Pb on Mg's site in MgO [Fm-3m] (charge +1, spin 1/2, about Oh symmetry, nucleus: Mg with 6 O at 2.03 to 2.11 Å, 4.27 Å from the atom with the most spin, mean of 6 alike) was studied in r²SCAN on HSE06 geometries (remark: the isotropic part lacks core polarization), where its ²⁵Mg isotropic hyperfine coupling constant equals -3.84 MHz and its ²⁵Mg axial hyperfine parameter b (A∥ = a + 2b) equals -0.42 MHz.